Computed values

- pristine (111) facet of Au, ordered monolayer of the carboxylic acid C13H10O2 (R-COOH → RCOO* + ½ H2, R = biphenyl-4-yl): r²SCAN+rVV10 on rev-vdW-DF2 geometries (remark: this kind of calculation missed its lab check; without the herringbone reconstruction) optimal packing density among 3.43, 3.92 and 4.58 (lowest energy per molecule) 4.58 molecules/nm²